{"compound": "Ca2MnTaO6", "space_group": "P-1", "method": "r²SCAN+U", "second-order elastic constant C11 [GPa]": 288, "second-order elastic constant C12 [GPa]": 124, "second-order elastic constant C13 [GPa]": 112, "second-order elastic constant C22 [GPa]": 297, "second-order elastic constant C23 [GPa]": 115, "second-order elastic constant C33 [GPa]": 218}